formula, space group, theory, result
tetragonal KInF₄, "I4̄m2, No. 119", SCAN, enthalpy of formation -2.7 eV atom⁻¹
trigonal Ga₂AlN₃, "P3m1, No. 156", PBE, B0 180 GPa